Computed values

Compound & Case & Theory & Remark & Nuclear quadrupole coupling constant C_Q of ¹⁷O [MHz] & EFG asymmetry parameter η \\
\hline
InGaZnO$_4$ (amorphous, quench rate = 270 K/ps) & O atom (neighbours Ga at 1.86 Å (which has 4 O), Ga at 1.93 Å (3 O), Zn at 2.06 Å (5 O), In at 2.51 Å (5 O); 2.58 Å from the defect) at an O vacancy holding one H (charge +1; as H on metal; the missing O was bonded to 2 In, 1 Ga and 1 Zn; nearest metals Ga at 1.8 Å, Zn at 2.2 Å, In at 2.6 Å, In at 2.8 Å and Ga at 3.3 Å) & HSE06 on r2SCAN geometries & such values missed their lab check; a learned potential made the glass & 2.99 & 0.54 \\